Calculations on monoclinic sodium zinc oxide Na2Zn2O3 (P2_1/c) (-1.2% biaxial strain in the (100) plane) with DFT (r2SCAN) yield a lattice constant a of 5.806 Å, a lattice constant b of 5.805 Å, a lattice constant c of 5.852 Å, a density of 4.256 g/cm³, a mean distance to the nearest neighbour of 2.039 Å and a shortest distance from Zn to its first shell of neighbours of 1.939 Å.
Calculations on trigonal intermetallic IrCo2 (P-3m1) with SevenNet-l3i5 (machine-learned potential) yield a bulk modulus of 269 GPa.
With DFT (PBE), we obtain for monoclinic W3CoGe2Si6 (C2/m) a volume of 13.7 Å³ per atom.
With PET-OMAD-S (machine-learned potential), we obtain for Cd3BeSe3Te (P3m1) a volume of 26.6 Å³ per atom.